Simulation summary

| compound | space group | system | theory | remark | formation energy [eV] |
|---|---|---|---|---|---|
| Ga5Al2As7 | Cm | neutral Ga vacancy (V(Ga)) (site 4 of 5), pure-element reservoirs, 42-atom supercell | PBE | doubtful: it includes the strain energy of another functional's geometry | 2.89 |
| PbCdI4 | P3m1 | neutral I vacancy (V(I)) (site 1 of 4), pure-element reservoirs, 24-atom supercell | PET-OMat-S (machine-learned potential) | doubtful: it includes the strain energy of another functional's geometry | 1.85 |
| 1T-NbS2 | - | neutral Nb vacancy (V(Nb)), 27-atom supercell at +1% equibiaxial strain parallel to (0001), Nb-rich growth conditions | PBE+D3(BJ) | - | 4.35 |
| Sc2ZnO4 | R3m | neutral O vacancy (next to 3 Sc), 28-atom cell, from the pure elements | PBE | - | 5.97 |
| Sc3InGa2N6 | Cm | neutral Sc vacancy (V(Sc)) (site 2 of 3), pure-element reservoirs, 24-atom supercell | MACE-MPA-0 (machine-learned potential) | - | 6.53 |
| Al3PAs2 | C222 | neutral Li interstitial, 24-atom cell, from the pure elements | revPBE+D3 | doubtful: it includes the strain energy of another functional's geometry | 0.41 |
| GeSb2SeTe3 | - | neutral Ge vacancy (V(Ge)) in a sheet, pure-element reservoirs, 28-atom supercell | PET-OMat-S (machine-learned potential) | - | 0.95 |
| CaCd3 | Pm-3m | neutral Cd interstitial, 32-atom cell, Cd-rich | SCAN | doubtful: it includes the strain energy of another functional's geometry | -1.87 |